Computed values

tetragonal ordered Mg$_{0.5}$Cd$_{0.5}$SiAs$_2$ (I$\bar{4}$, No. 82) | DFT (r2SCAN) | electron effective mass: 0.23 m_e
MgSnN2 (I-42d) | PBEsol+D3(BJ) | electron effective mass: 0.13 m_e
MgZnSn2P3Sb (P1) | r2SCAN+SOC (remark: doubtful) | electron effective mass: 0.10 m_e
tetragonal ordered Cs$_2$Te$_{0.5}$Se$_{0.5}$ (P4/mmm, No. 123) | PBEsol+D3(BJ)-ATM | electron effective mass: 0.32 m_e
monoclinic ordered Ga$_{0.5}$Al$_{0.5}$BN$_2$ (Pm, No. 6) | LAK (remark: doubtful) | electron effective mass: 0.46 m_e
Mg3HgTe4 (Pm) | DFT (LDA) | electron effective mass: 0.11 m_e
triclinic AuLu$_3$O$_6$ (P$\bar{1}$, No. 2) | r2SCAN+rVV10 | electron effective mass: 1.72 m_e
KAuCl2 (P63/mmc) | AM05 | electron effective mass: 0.71 m_e
tetragonal Mg$_2$P$_4$PbSi (I$\bar{4}$, No. 82) | rVV10 | electron effective mass: 0.36 m_e
SrCaZnS3 (C2/c) | DFT (r2SCAN) | electron effective mass: 0.34 m_e
cubic GaO$_4$Ta (F$\bar{4}$3m, No. 216) | LDA+U | electron effective mass: 0.56 m_e
monoclinic K$_2$Li$_2$Se$_4$Zr (C2/m, No. 12) | DFT (r2SCAN) (remark: doubtful) | electron effective mass: 0.51 m_e
trigonal BaO$_6$PtTe (P312, No. 149) | MS1 | electron effective mass: 1.24 m_e
triclinic Bi$_2$CaMg$_3$N$_6$ (P1, No. 1) | DFT-PBEsol | electron effective mass: 0.17 m_e
Ca7MgSeSTe6 (Pm) | DFT (r2SCAN) | electron effective mass: 0.56 m_e
rhombohedral Ba$_4$FIN$_2$ (R$\bar{3}$m, No. 166) | DFT-PBEsol | electron effective mass: 0.60 m_e
monoclinic ordered Cd$_{0.5}$Hg$_{0.5}$Sb$_2$S$_4$ (C2/m, No. 12) | BEEF-vdW | electron effective mass: 0.34 m_e
Ti3TeO5 (P31m) | GFN1-xTB (tight binding) (remark: doubtful: it relaxed to a cell whose proportions differ from the given one's by over 8%) | electron effective mass: 3.11 m_e
monoclinic BrClH$_2$K$_4$ (P2/m, No. 10) | DFT-PBEsol | electron effective mass: 0.47 m_e
tetragonal AlGeNaO$_4$ (I$\bar{4}$, No. 82) | DFT-PBEsol | electron effective mass: 0.44 m_e
rhombohedral At$_2$Cd (R$\bar{3}$m, No. 166) | r2SCAN+SOC | electron effective mass: 0.12 m_e
Ru3As7P5 (P1) | DFT (r2SCAN) | electron effective mass: 0.40 m_e
cubic Ag$_2$F$_6$GaLi (Fm$\bar{3}$m, No. 225) | DFT (r2SCAN) | electron effective mass: 0.47 m_e
tetragonal Cd$_2$CsMg$_2$P$_3$ (P4mm, No. 99) | SCAN | electron effective mass: 0.31 m_e